LAK on r²SCAN geometries gives an O atom (bonded to 3 Ga; 2.68 Å from the defect) at an O vacancy holding one H (charge -1; as H on metal; the missing O was bonded to 2 Ga and 1 Zn; nearest metals Ga at 1.6 Å, Zn at 1.8 Å, Ga at 3.1 Å, Zn at 3.4 Å and Ga at 3.5 Å) in amorphous Ga-Zn mixed oxide with a molar Ga-to-Zn ratio of 2:1 (remark: such values missed their lab check; a learned potential made the glass; metals trap two of the electrons) a quadrupole coupling C_Q of ¹⁷O of 5.52 MHz.

HSE06 + one-dimensional multiphonon theory predicts that the As_Ge-P_Ge associate in germanium-I (spin-polarized, total moment 0 μB at charge state +2 and 1 μB at charge state +1) (remark: the pair isn't bound at some charges; from an extrapolated curve; other routes probably dominate; such values missed their lab check badly, and real capture can be far faster) has a direct multiphonon capture cross-section at 300 K (electron capture at charge +2) of 1.2e-15 cm², a direct multiphonon capture cross-section at 150 K (electron capture at charge +2) of 1.3e-16 cm², a direct multiphonon capture cross-section at 450 K (electron capture at charge +2) of 4.2e-15 cm², a direct multiphonon capture coefficient at 300 K (electron capture at charge +2) of 3e-08 cm³/s and an activation energy of the capture cross-section near 300 K (electron capture at charge +2) of 0.09 eV.

PBEsol ΔSCF on r²SCAN+rVV10 geometries predicts that a Cl atom (bonded to Al of the surface) of reacted SiHCl3 (split into Cl2HSi (on O) and Cl (on Al)) on Al₂O₃ (amorphous, 7.2 surface F per nm²) (adsorbate coverage of 0.90 per nm²) (remark: its lab check passed, but had no case like this; one small patch, and a learned potential made the glass; the surface is metastable, as it has a lower form; other products may be lower) has a core-level Cl 2p3/2 binding energy (from the vacuum level of the adsorbate-free surface, calibrated to one measured line) of 204.74 eV.

rev-vdW-DF2 predicts that CHOH on the (101̄5) surface of ruthenium precovered with 8.9 oxygen atoms per nm² (periodic surface cell of 1.35 square nanometres) (remark: the search may have missed a lower arrangement of the layer) has a shortest bond from adsorbate C to surface Ru of 1.96 Å, a C-H bond length within the adsorbate of 1.10 Å, a C-O bond length within the adsorbate of 1.28 Å and a O-H bond length within the adsorbate of 1.03 Å.

PBE0-D3(BJ) on r²SCAN+rVV10 geometries predicts that the reaction Al-O + H2 → Al-H + H-O of one molecule with one Al-O bond in Al₂SiO₅ (amorphous) (one representative bond, d(Al–O) = 1.76 Å, forming ∠Al–O–Al = 114° and 128°, attacked Al bound to 4 O, leaving O to 3 Al) (remark: a learned potential made the glass; the attacked bond doesn't fully break) has a calculated gap of the cell at Γ (in the product) of 6.27 eV.

rev-vdW-DF2 with HSE06 band edges gives vanadium at the indium position in cubic ordered In₀.₇₅Al₀.₂₅As (P4̄3m, no. 215) (ordered alloy, chemical potentials referenced to the elemental phases) (remark: not checked against measurements) a formation energy with Fermi level in mid gap of 0.86 eV and a most stable charge with Fermi level in mid gap of 0.00 e.

r²SCAN + Landauer transport predicts that Zn at the Σ5 (210)[001] symmetric tilt grain boundary in bcc W (substituting for W, 1.11 solute atoms per nm²) (remark: this method missed its lab check on pure metals' clean boundaries; may not be converged) has a specific resistance added to the clean boundary's of 0.090 fΩ m², a specific resistance of 1.51 fΩ m², a mean electron reflection probability of 56.2 % and a Landauer conductance per area of 0.3732 ×10¹⁵ S/m².

r²SCAN ΔSCF on r²SCAN+rVV10 geometries gives a C atom (bonded to H, 2 C and Ga; one of 3 alike) of intact adsorbed Ga(iPr)3 on silanol-terminated SiO₂ (α-cristobalite, (101) face) with 4.9 single ≡Si–OH sites per nm² (adsorbate coverage of 0.61 per nm²) (remark: not checked against measurements) a core-level C 1s binding-energy shift (relative to C bonded to H, 2 C and Ga in gaseous Ga(iPr)3) of -0.66 eV, an initial-state part of the C 1s shift (relative to C bonded to H, 2 C and Ga in gaseous Ga(iPr)3) of -0.13 eV and a final-state (screening) part of the C 1s shift (relative to C bonded to H, 2 C and Ga in gaseous Ga(iPr)3) of -0.53 eV.